Crystal & Symmetry & Theory & Computed minimum direct band gap [eV] \\
\hline
In2BP3 & I-4m2, no. 119 & hybrid DFT (HSE06) & 1.089 \\